| formula | space group | method | remark | magnetization M [μ_B/atom] |
|---|---|---|---|---|
| AgPb<sub>7</sub>Sn<sub>8</sub>Te<sub>16</sub> | P1 | HSEsol | - | 0.00 |
| Nd<sub>5</sub>AgTe<sub>4</sub> | I4/m | r2SCAN | 4f moments left out | 0.00 |
| CaHg<sub>2</sub>Bi | I4/mmm | r2SCAN+rVV10 | - | 0.00 |
| Ba2Pd12Ge7 | P-6 | r2SCAN | - | 0.00 |
| Co<sub>3</sub>NiSi<sub>8</sub> | Pm-3m | r2SCAN | - | 0.00 |
| BaBS3 | P21/c | r2SCAN | - | 0.00 |
| DyCr6Ge6 | Amm2 | r2SCAN | 4f moments left out | 0.00 |
| CoCu | R-3m | r2SCAN | - | 0.90 |
| Ti2MoIr | Fm-3m | LDA | - | 0.00 |
| MgCd<sub>3</sub>O<sub>4</sub> | P-43m | r2SCAN | - | 0.00 |
| ScSe<sub>3</sub> | P2<sub>1</sub>/m | optB86b-vdW | - | 0.00 |
| BaHfSe<sub>3</sub> | P-1 | r2SCAN+rVV10 | - | 0.00 |
| CuSbS<sub>3</sub> | R-3 | HSE06+D3 | - | 0.00 |
| BaNiAs<sub>2</sub> | Cmcm | r2SCAN | - | 0.00 |
| VCr<sub>2</sub>AlB<sub>4</sub> | Pmmm | PBEsol | - | 0.00 |
| La<sub>4</sub>SI<sub>5</sub> | C2/m | r2SCAN+rVV10 | - | 0.00 |
| La<sub>2</sub>ZnO<sub>4</sub> | Pnma | r2SCAN | - | 0.00 |
| Y<sub>16</sub>Zn<sub>7</sub>CrS<sub>32</sub> | P-43m | r2SCANh | the magnetic order is undecided | 0.07 |
| BaSiF6 | R-3m | r2SCAN+U | - | 0.00 |
| Ba<sub>3</sub>In<sub>2</sub>Sn<sub>2</sub> | Immm | r2SCAN | - | 0.00 |
| Hf7Sn8OsF48 | I4/mmm | r2SCAN0 | the magnetic order is undecided | 0.03 |
| Be | P6<sub>3</sub>/mmc | r2SCAN+rVV10 | - | 0.00 |
| η-Hf3N2 | R-3m | r2SCAN+rVV10 | - | 0.00 |
| HfCuSi<sub>2</sub> | P4/nmm | r2SCAN+rVV10 | - | 0.00 |